{"compound": "RhAuPb4", "space_group": "I422", "system": "(100) surface, 13.9 Å film", "method": "PET-OMAD-S (machine-learned potential)", "surface energy [J/m2]": 0.46}